| Crystal | Symmetry | Theory | Result |
|---|---|---|---|
| Ti₆Sn₂C | Fm3̄m, #225 | r2SCAN | Bader partial charge averaged over Ti sites 0.95 e; Bader partial charge averaged over Sn sites -1.72 e; Bader partial charge averaged over C sites -2.23 e |
| BaAu₃In₄ | P4/mmm, #123 | r2SCAN | Bader partial charge averaged over Ba sites 1.35 e; Bader partial charge averaged over Au sites -1.05 e; Bader partial charge averaged over In sites 0.45 e |
| YAg | Pnma | r2SCAN | Bader partial charge averaged over Y sites 1.59 e; Bader partial charge averaged over Ag sites -1.59 e |
| Sr₂MnTe₃ | Pnma, #62 | r2SCAN+rVV10 | Bader partial charge averaged over Sr sites 1.50 e; Bader partial charge averaged over Mn sites 0.90 e; Bader partial charge averaged over Te sites -1.30 e |